According to r2SCAN, a Li atom occupying an Al lattice site in Cr3Si-type triniobium aluminide (x_Li = 25%) has a density of states within about 0.4 eV of the Fermi level of 1.196 states/eV per atom.

At the r2SCAN+SOC level, a neutral C interstitial in Nb5Pd2 (space group I4/mmm) (35-atom cell) shows a density of states within about 0.4 eV of the Fermi level of 0.819 states/eV per atom.

At the PBEsol level, a neutral Lu vacancy in LuNi4Cd (space group F-43m) (24-atom cell) shows a density of states within about 0.4 eV of the Fermi level of 1.088 states/eV per atom.

According to SG4, a neutral Ga vacancy defect (13-fold site) in BaGa4Ir2Pd (space group R-3m, rhombohedral) (supercell of 32 atoms) has a density of states within about 0.4 eV of the Fermi level of 0.452 states/eV per atom.